Computed values

Crystal  Space group  System  Method  Result
MgCoSiO4  Pnma  for T = 300 K  r²SCAN+U  κph 8.2 W/m·K; lattice thermal conductivity κ_pure of isotopically pure material 8.2 W/m·K; lattice thermal conductivity κL for 100 nm grains 5.5 W/m·K; thermal diffusivity of the lattice 3.0 mm²/s; constant-volume volumetric heat capacity ρc_v 2.75 MJ/(m³ K); anharmonic linewidth/frequency (heat-capacity-weighted, %) 1.6
Rb2W3O9(TeO3)  P31c  at 300 K  r²SCAN  κL,a 1.5 W/m·K; lattice thermal conductivity along the b axis 1.5 W/m·K; lattice thermal conductivity κl in the c direction 0.57 W/m·K
SrRu2O6  P63/mcm  for T = 600 K  r²SCAN  κL,a 4.4 W/m·K; lattice thermal conductivity along the b axis 4.4 W/m·K; lattice thermal conductivity κl in the c direction 2.3 W/m·K
Al5As2PSe3  Pmm2  for T = 300 K  r²SCAN  κL,a 21 W/m·K; lattice thermal conductivity along the b axis 10 W/m·K; lattice thermal conductivity κl in the c direction 12 W/m·K